Simulation summary

Crystal & Case & Theory & Remark & Result \\
\hline
a free-standing (111) film of 6 cation layers cut from polar orthorhombic (Pca21) Hf0.5Zr0.5O2 & polar axis c, Hf and Zr in alternate planes, with 1 × (OH⁻ added on the positive face and H⁺ added on the negative face), doped with 1 Sr for Hf and 1 O vacancy per 45 Å² cell, dopants in the outermost cation layer at the polarization's positive face & r²SCAN+rVV10 & not checked against measurements; includes a lasting rearrangement of the host & ΔE_sol (host + rock-salt SrO → doped host + monoclinic HfO2) -1.768 eV per Sr \\
a free-standing (110) film of 6 cation layers cut from rutile (P42/mnm) TiO2 & 2×1 cell, bare, doped with 1 Sr for Ti and 1 O vacancy per 38 Å² cell, dopants in the middle layers & r²SCAN+rVV10 & not checked against measurements & solution energy (taking up rock-salt SrO and giving off rutile TiO2) 1.161 eV per Sr; absolute value of the change in the vacuum potential jump on dopant incorporation 0.53 eV \\